Computed values

1. Mg7In4Sn (space group P-3m1), neutral indium monovacancy (site 1 of 2), 48-atom cell: HSEsol density of states within about 0.4 eV of the Fermi energy 0.320 states/eV per atom
2. W2MoGe2Si4 (space group I4mm), neutral molybdenum monovacancy, 36-atom cell, from the pure elements: DFT-PBEsol defect formation energy 3.49 eV
3. IrRhZnSn, (110)-oriented film, about 9 Å thick, with Co for the outermost Ir: v2-sregTM density of states within about 0.2 eV of the Fermi energy 0.400 states/eV per atom, near-EF spin polarization -21.72 %, largest on-site spin moment 1.311 Bohr magnetons
4. ordered Sn0.5Ge0.5SSe (space group Cm): r²SCAN+D3(BJ) cell volume per atom 22.9 Å³/atom
5. ordered SnGe1.5Si0.5C (space group Pm): DFT-HSE06 density of states within about 0.4 eV of the Fermi energy 0.138 states/eV per atom
6. ordered PbS0.5Se0.5 (space group Pm), chlorine on the sulfur site (site 2 of 3), 1 in 6: DFT-PBEsol a-axis length 6.037 angstrom, b lattice parameter 6.019 angstrom, c 9.463 angstrom, mean dopant–neighbour distance over the 6 closest atoms 3.139 angstrom, volume change per atom 1.044 %
7. Fe3B4 (space group Immm), carbon on the boron site (9-fold site), 1 in 20: PET-OMat-S (machine-learned potential) energy of substitution 1.89 eV
8. BaIr2PdGa4 (space group R-3m), (11-20) surface, 10.6 Å film: BEEF-vdW computed energy band gap 0.00 eV
9. Pd3AgSe6 (space group R3): LAK (remark: doubtful) density of states within about 0.4 eV of the Fermi energy 0.418 states/eV per atom
10. KNaHgTe2 (space group I-4m2): DFT-PBEsol computed electronic gap between occupied and empty levels 0.090 eV
11. (100) InGeTe3 surface (space group P21/m), 11.1 Å film: optB86b-vdW density of states within about 0.2 eV of the Fermi energy 0.409 states/eV per atom
12. ordered In0.25Ga0.375Al0.375P (space group Pm), silicon on the aluminum site (site 2 of 3), 1 in 6: DFT-HSE06 computed electronic gap between occupied and empty levels 0.000 eV
13. Tl2GeF6 (space group Fm-3m), oxygen on the fluorine site, 1 in 24: DFT-r2SCAN energy of substitution 3.82 eV
14. ZrPt6Zn5 (space group Cmmm): PET-OMAD-S (machine-learned potential) formation energy from the elements -0.68 eV per atom
15. SrCaAg2 (space group Pmma), neutral Sr vacancy, 32-atom cell: DFT-r2SCAN mean radial displacement of the defect's first coordination shell (positive outward) -0.006 angstrom, largest atomic shift in the host crystal 0.092 angstrom
16. SrYCuS3 (space group Cmcm), arsenic on the sulfur site (5-fold site), 1 in 18: DFT-r2SCAN a-axis length 3.942 angstrom, b lattice parameter 13.02 angstrom, c 10.27 angstrom, mean shortest interatomic distance from the doping site 2.389 angstrom, volume change per atom 0.763 %